## amorphous Si2N2O with NH2, OH and NH surface densities of 1.7, 3.4 and 3.4 nm⁻², respectively, etch step (*N)(*O)2Si(OH) + H2O(g) → (*N)(*O)Si(OH)2 + *OH (H2O breaking the Si-O back bond, with a neighbouring group of the surface as the proton's relay), at the Si that starts bonded to O at 1.62, O at 1.63, O at 1.63 and N at 1.71 Å, whose 1.63 Å bond breaks, 1.18 nm² cell
r²SCAN+rVV10 results
remark: its edge-sharing tetrahedra may be unusually reactive; one patch of a glass that a learned potential made; one site of one small amorphous model; the surface is metastable, as it has a lower form
change in outward dipole moment per cell from the initial surface to the adsorbed products: 0.18 e Å

## zinc-blende GaAs [F-43m], interstitial tungsten, charge +2, spin 1, about C3v symmetry, nucleus: W with 4 Ga at 2.56 to 2.69 Å and 6 As at 2.78 to 2.85 Å, part of the defect and with the most spin
hybrid DFT (HSE06) results
Voronoi atomic spin population ρ: 1.446 electrons
s contribution to the site's PAW-sphere spin magnetisation: 0.089 electrons
p contribution to the site's PAW-sphere spin magnetisation: 0.003 electrons
d-projected spin magnetization within the atom's PAW sphere: 1.153 electrons

## amorphous In-Zn oxide (In:Zn = 1:5), O atom (bonded to 4 Zn; 3.81 Å from the defect) at an O vacancy holding two H (charge 0; as two H on metals; the missing O was bonded to 2 In and 2 Zn; nearest metals Zn at 1.9 Å, In at 2.2 Å, In at 2.5 Å, Zn at 2.7 Å and Zn at 3.6 Å)
DFT (r2SCAN) results
remark: such values missed their lab check; a learned potential made the glass
C_Q(¹⁷O): 2.63 MHz
electric field gradient asymmetry parameter: 0.13

## IrO2 [P42/mnm], interstitial boron, most stable site, B next to 4 O, B taken from B2H6 with release of H2
RPBE on rescaled r²SCAN geometries results
remark: not checked against measurements
solution energy E_sol excluding zero-point energy: 0.00 eV
solution energy E_sol with r²SCAN ZPE: -0.29 eV

## the reaction Al(C2H5)2(Cp)* → Al(C2H5)(Cp)* + C2H5* on Al/Cu-terminated θ-CuAl2(101)
harmonic transition-state theory on r²SCAN+rVV10//rev-vdW-DF2 results
remark: the same calculation in rev-vdW-DF2 missed its lab check on barriers
log₁₀ of the forward rate constant kf (s⁻¹) at 200 °C: 7.5
log₁₀ of the forward rate constant kf (s⁻¹) at 300 °C: 8.2
log₁₀ of the forward rate constant kf (s⁻¹) at 400 °C: 8.7
300 °C reverse rate constant per site at unit coverages, log10(k/s⁻¹): 5.1
log₁₀ of the surface reaction probability per collision from the gas phase at 300 °C: 0.0

## In-Ga-Zn oxide (amorphous, 1:1:4 metal atomic ratio), O atom (bonded to 2 Ga and 1 Zn; 2.76 Å from the defect) at interstitial H (charge +1; as a hydroxyl; nearest metals Zn at 2.4 Å, Zn at 2.4 Å, Zn at 2.5 Å, Zn at 2.7 Å and In at 2.7 Å)
LAK on r²SCAN geometries results
remark: such values missed their lab check; a learned potential made the glass
C_Q(¹⁷O): 4.17 MHz

## amorphous oxide of In and Ga in the atomic ratio 1:2, Ga atom (bonded to 4 O; 3.65 Å from the defect) at interstitial H (charge +1; as a hydroxyl; nearest metals Ga at 2.4 Å, Ga at 2.4 Å, Ga at 3.0 Å, Ga at 3.1 Å and In at 3.4 Å)
HSE06 on r²SCAN geometries results
remark: such values missed their lab check; a learned potential made the glass
⁷¹Ga quadrupole coupling constant (C_Q): -18.0 MHz

## amorphous In-Zn oxide (In:Zn = 2:1), In atom (bonded to 6 O; 3.64 Å from the defect) at interstitial H (charge +1; as a hydroxyl; nearest metals Zn at 2.4 Å, In at 2.5 Å, Zn at 2.5 Å, In at 2.9 Å and Zn at 3.1 Å)
HSE06 on r²SCAN geometries results
remark: such values missed their lab check, which had only other elements; a learned potential made the glass
indium-115 quadrupolar coupling C_Q: 103 MHz

## alpha-BeO, sulfur interstitial migration, path: the lowest for long-range travel along one line, charge +2
hybrid DFT (HSE06) results
remark: a rival form or path lies close; not checked against measurements
ΔVm (> 0 if the migration barrier rises under compression): 1.6 Å3
biaxial strain sensitivity of the activation energy for migration, (001) plane, tension positive: -92 meV/%
lowest (signed) strain coefficient of the migration energy among orientations, under uniaxial tension along [100]: -50 meV/%
(∂Em/∂ε)_max over orientations, uniaxial stress along [100], tension positive: -14 meV/%

## tetragonal (P4mm) KNbO3(001) sandwiched between short-circuited Au(001) electrodes, 16 cation planes thick, ending in NbO2 below and KO above, fcc Au strained to fit the film, abrupt single-domain model, polarized toward the top interface
r²SCAN+rVV10 results
remark: not checked against measurements; a band edge is near the Fermi level in r2SCAN+rVV10, so carriers may spill into the film
mid-film out-of-plane polarization as a fraction of the bulk value: 118 %

## beta-Ga2O3 [C2/m], pair made of a zinc-for-gallium substitution and interstitial lithium, charge +1, spin 1/2, on the Ga site with 4 O at a mean 1.84 Å, about C1 symmetry, nucleus: Zn with 4 O at 1.85 to 2.02 Å and 1 Li at 2.27 Å, part of the defect, 1.92 Å from the atom with the most spin
hybrid DFT (HSE06) results
quadrupole coupling constant of ⁶⁷Zn: -25.4 MHz
asymmetry parameter η: 0.33
Voronoi atomic spin population ρ: 0.002 electrons
s contribution to the site's PAW-sphere spin magnetisation: -0.004 electrons
p contribution to the site's PAW-sphere spin magnetisation: -0.005 electrons
d-projected spin magnetization within the atom's PAW sphere: 0.011 electrons

## bare rutile TiO2(110), ordered monolayer of the carboxylic acid C11H5F17O2 (R-COOH → RCOO* + H*, R = 1H,1H,2H,2H-perfluorodecyl, H* on a surface anion)
rev-vdW-DF2 results
remark: not checked against measurements; sensitive to the slab's thickness; a small difference, which magnifies errors; at one density or more, protons moved, so the layer isn't quite the equation's product
grafting energy per additional molecule between grafting densities of 2.61 and 3.49 nm⁻² (negative = favourable): -1.6 eV